When an As vacancy near the Al₂O₃/Ga-terminated GaAs(001) interface (4.7 Å into the GaAs from interface 1, the upper cation-terminated (001) face of GaAs against Al2O3, at a site bonded to 4 Ga) is calculated with hybrid DFT (HSE06) (remark: one site in one model; the defect moves or rebonds away from this site; this method missed its lab check), the transition level above valence band of GaAs (-1/-3) is 0.92 eV, the transition level below conduction band of GaAs (-1/-3) is 0.33 eV, the transition level above valence band of amorphous Al2O3 (-1/-3) is 3.66 eV and the transition level below conduction band of amorphous Al2O3 (-1/-3) is 1.77 eV.

We ran HISS on a •As≡Ga3 dangling bond with an added Cl, near the interface of HfO₂ on GaAs(110) (1.1 Å into the GaAs from interface 2, the lower (110) face of GaAs against HfO2) (remark: one site in one model; a lower structure may be missing; the passivant doesn't stay bonded at the defect; the defect moves or rebonds away from this site; its depth differs with its charge; the same calculation in HSE06 missed its lab check) and found that its transition level above valence band of GaAs (-1/-2) is 0.67 eV.